DFT results

Crystal & Symmetry & Theory & Result \\
\hline
PdCrF6 & P-1 & HSE06 & phonon mean free path at 50% cumulative lattice thermal conductivity at 300 K (BTE, HSE06) 28.0 nm; proportion of heat-carrying phonon scattering due to 4-phonon interactions at 300 K (Peierls-Boltzmann equation, HSE06 hybrid functional) 6.5 % \\
NiV2Te2O10 & P-1 & HSE06 & phonon mean free path at 50% cumulative lattice thermal conductivity at 300 K (BTE, HSE06) 9.6 nm; proportion of heat-carrying phonon scattering due to 4-phonon interactions at 300 K (Peierls-Boltzmann equation, HSE06 hybrid functional) 14.9 % \\
EuGd2S4 & I-42d & HSE06 & phonon mean free path at 50% cumulative lattice thermal conductivity at 300 K (BTE, HSE06) 21.6 nm; proportion of heat-carrying phonon scattering due to 4-phonon interactions at 300 K (Peierls-Boltzmann equation, HSE06 hybrid functional) 7.5 % \\
NaBi2FeO6 & R3 & HSE06 & phonon mean free path at 50% cumulative lattice thermal conductivity at 300 K (BTE, HSE06) 41.2 nm; proportion of heat-carrying phonon scattering due to 4-phonon interactions at 300 K (Peierls-Boltzmann equation, HSE06 hybrid functional) 9.0 % \\
Y2NS & R-3m & HSE06 & phonon mean free path at 50% cumulative lattice thermal conductivity at 300 K (BTE, HSE06) 63.9 nm; proportion of heat-carrying phonon scattering due to 4-phonon interactions at 300 K (Peierls-Boltzmann equation, HSE06 hybrid functional) 9.2 % \\
Ca5VO6 & C2/m & HSE06 & phonon mean free path at 50% cumulative lattice thermal conductivity at 300 K (BTE, HSE06) 63.2 nm; proportion of heat-carrying phonon scattering due to 4-phonon interactions at 300 K (Peierls-Boltzmann equation, HSE06 hybrid functional) 7.5 % \\
AlMoO3 & P21/m & HSE06 & phonon mean free path at 50% cumulative lattice thermal conductivity at 300 K (BTE, HSE06) 50.4 nm; proportion of heat-carrying phonon scattering due to 4-phonon interactions at 300 K (Peierls-Boltzmann equation, HSE06 hybrid functional) 2.8 % \\
NiGe(BO3)2 & R-3 & HSE06 & phonon mean free path at 50% cumulative lattice thermal conductivity at 300 K (BTE, HSE06) 50.0 nm; proportion of heat-carrying phonon scattering due to 4-phonon interactions at 300 K (Peierls-Boltzmann equation, HSE06 hybrid functional) 3.5 % \\
Ca2MnTiO6 & P2_1/c & HSE06 & phonon mean free path at 50% cumulative lattice thermal conductivity at 300 K (BTE, HSE06) 22.9 nm; proportion of heat-carrying phonon scattering due to 4-phonon interactions at 300 K (Peierls-Boltzmann equation, HSE06 hybrid functional) 7.9 % \\
FeCr2S4 & C2/m & HSE06 & phonon mean free path at 50% cumulative lattice thermal conductivity at 300 K (BTE, HSE06) 24.9 nm; proportion of heat-carrying phonon scattering due to 4-phonon interactions at 300 K (Peierls-Boltzmann equation, HSE06 hybrid functional) 6.9 %; proportion of κ_lat remaining with grain-boundary scattering in 50 nm grains at 300 K (HSE06 hybrid functional) 61.2 % \\
BaY2NiO5 & Immm & HSE06 & phonon mean free path at 50% cumulative lattice thermal conductivity at 300 K (BTE, HSE06) 6.3 nm; proportion of heat-carrying phonon scattering due to 4-phonon interactions at 300 K (Peierls-Boltzmann equation, HSE06 hybrid functional) 14.7 % \\
ScMo2O6 & P21 & HSE06 & phonon mean free path at 50% cumulative lattice thermal conductivity at 300 K (BTE, HSE06) 54.5 nm; proportion of heat-carrying phonon scattering due to 4-phonon interactions at 300 K (Peierls-Boltzmann equation, HSE06 hybrid functional) 4.1 % \\
Y2SnSe & I4_1/amd & HSE06 & phonon mean free path at 50% cumulative lattice thermal conductivity at 300 K (BTE, HSE06) 35.8 nm; proportion of heat-carrying phonon scattering due to 4-phonon interactions at 300 K (Peierls-Boltzmann equation, HSE06 hybrid functional) 14.6 %; increase in lattice thermal conductivity on isotopic purification at 300 K (HSE06) 3.3 % \\
TlSc4N3 & P6_3/mmc & HSE06 & phonon mean free path at 50% cumulative lattice thermal conductivity at 300 K (BTE, HSE06) 40.8 nm; proportion of heat-carrying phonon scattering due to 4-phonon interactions at 300 K (Peierls-Boltzmann equation, HSE06 hybrid functional) 5.0 % \\
murdochite-type Ni6MnO8 & Fm-3m & HSE06 & phonon mean free path at 50% cumulative lattice thermal conductivity at 300 K (BTE, HSE06) 93.5 nm; proportion of heat-carrying phonon scattering due to 4-phonon interactions at 300 K (Peierls-Boltzmann equation, HSE06 hybrid functional) 5.0 % \\
SnVO4 & Cmmm & HSE06 & phonon mean free path at 50% cumulative lattice thermal conductivity at 300 K (BTE, HSE06) 24.1 nm; proportion of heat-carrying phonon scattering due to 4-phonon interactions at 300 K (Peierls-Boltzmann equation, HSE06 hybrid functional) 8.3 % \\
LaTa3O9 & Pnma & HSE06 & phonon mean free path at 50% cumulative lattice thermal conductivity at 300 K (BTE, HSE06) 11.0 nm; proportion of heat-carrying phonon scattering due to 4-phonon interactions at 300 K (Peierls-Boltzmann equation, HSE06 hybrid functional) 6.6 % \\
VSO4 & Cmcm & HSE06 & phonon mean free path at 50% cumulative lattice thermal conductivity at 300 K (BTE, HSE06) 31.6 nm; proportion of heat-carrying phonon scattering due to 4-phonon interactions at 300 K (Peierls-Boltzmann equation, HSE06 hybrid functional) 10.7 %; proportion of κ_lat remaining with grain-boundary scattering in 50 nm grains at 300 K (HSE06 hybrid functional) 57.1 % \\
VOF2 & Cc & HSE06 & phonon mean free path at 50% cumulative lattice thermal conductivity at 300 K (BTE, HSE06) 7.2 nm; proportion of heat-carrying phonon scattering due to 4-phonon interactions at 300 K (Peierls-Boltzmann equation, HSE06 hybrid functional) 19.2 %; increase in lattice thermal conductivity on isotopic purification at 300 K (HSE06) 0.15 % \\
SrLaMgRuO6 & Pc & HSE06 & phonon mean free path at 50% cumulative lattice thermal conductivity at 300 K (BTE, HSE06) 51.3 nm; proportion of heat-carrying phonon scattering due to 4-phonon interactions at 300 K (Peierls-Boltzmann equation, HSE06 hybrid functional) 6.2 % \\
CdCrIO6 & P312 & HSE06 & phonon mean free path at 50% cumulative lattice thermal conductivity at 300 K (BTE, HSE06) 27.0 nm; proportion of heat-carrying phonon scattering due to 4-phonon interactions at 300 K (Peierls-Boltzmann equation, HSE06 hybrid functional) 8.8 % \\
SrFeN2 & P-1 & HSE06 & phonon mean free path at 50% cumulative lattice thermal conductivity at 300 K (BTE, HSE06) 20.2 nm; proportion of heat-carrying phonon scattering due to 4-phonon interactions at 300 K (Peierls-Boltzmann equation, HSE06 hybrid functional) 8.7 %; proportion of κ_lat remaining with grain-boundary scattering in 50 nm grains at 300 K (HSE06 hybrid functional) 68.4 % \\
LaCoPO & P4/nmm & HSE06 & phonon mean free path at 50% cumulative lattice thermal conductivity at 300 K (BTE, HSE06) 48.7 nm; proportion of heat-carrying phonon scattering due to 4-phonon interactions at 300 K (Peierls-Boltzmann equation, HSE06 hybrid functional) 5.8 % \\
Ga2VO4 & Imma & HSE06 & phonon mean free path at 50% cumulative lattice thermal conductivity at 300 K (BTE, HSE06) 127.1 nm; proportion of heat-carrying phonon scattering due to 4-phonon interactions at 300 K (Peierls-Boltzmann equation, HSE06 hybrid functional) 3.0 % \\
MgGaVO4 & P4_122 & HSE06 & phonon mean free path at 50% cumulative lattice thermal conductivity at 300 K (BTE, HSE06) 142.4 nm; proportion of heat-carrying phonon scattering due to 4-phonon interactions at 300 K (Peierls-Boltzmann equation, HSE06 hybrid functional) 2.3 %; proportion of κ_lat remaining with grain-boundary scattering in 50 nm grains at 300 K (HSE06 hybrid functional) 31.6 % \\
Gd2Mo3O12 & C2/c & HSE06 & phonon mean free path at 50% cumulative lattice thermal conductivity at 300 K (BTE, HSE06) 12.3 nm; proportion of heat-carrying phonon scattering due to 4-phonon interactions at 300 K (Peierls-Boltzmann equation, HSE06 hybrid functional) 9.1 % \\
Li2MnGeO4 & Pmn2_1 & HSE06 & phonon mean free path at 50% cumulative lattice thermal conductivity at 300 K (BTE, HSE06) 50.2 nm; proportion of heat-carrying phonon scattering due to 4-phonon interactions at 300 K (Peierls-Boltzmann equation, HSE06 hybrid functional) 4.9 % \\
MnSb2O6 & P-31m & HSE06 & phonon mean free path at 50% cumulative lattice thermal conductivity at 300 K (BTE, HSE06) 40.9 nm; proportion of heat-carrying phonon scattering due to 4-phonon interactions at 300 K (Peierls-Boltzmann equation, HSE06 hybrid functional) 8.0 % \\
Nd3GdAl4O12 & Pm & HSE06 & phonon mean free path at 50% cumulative lattice thermal conductivity at 300 K (BTE, HSE06) 42.6 nm; proportion of heat-carrying phonon scattering due to 4-phonon interactions at 300 K (Peierls-Boltzmann equation, HSE06 hybrid functional) 5.9 %; increase in lattice thermal conductivity on isotopic purification at 300 K (HSE06) 0.43 % \\
CuGeAsTe & R3m & HSE06 & phonon mean free path at 50% cumulative lattice thermal conductivity at 300 K (BTE, HSE06) 60.1 nm; proportion of heat-carrying phonon scattering due to 4-phonon interactions at 300 K (Peierls-Boltzmann equation, HSE06 hybrid functional) 12.1 % \\
TlCa2IrO6 & C2/m & HSE06 & phonon mean free path at 50% cumulative lattice thermal conductivity at 300 K (BTE, HSE06) 10.7 nm; proportion of heat-carrying phonon scattering due to 4-phonon interactions at 300 K (Peierls-Boltzmann equation, HSE06 hybrid functional) 12.6 % \\
Er2Si4CN6 & P2_1/c & HSE06 & phonon mean free path at 50% cumulative lattice thermal conductivity at 300 K (BTE, HSE06) 4.1 nm; HSE06-BTE average κ_lat at 300 K with no isotope scattering 2.62 W m-1 K-1; proportion of heat-carrying phonon scattering due to 4-phonon interactions at 300 K (Peierls-Boltzmann equation, HSE06 hybrid functional) 15.6 %; lattice thermal conductivity along the most conductive direction at 300 K from the Boltzmann transport equation with HSE06 2.93 W m-1 K-1 \\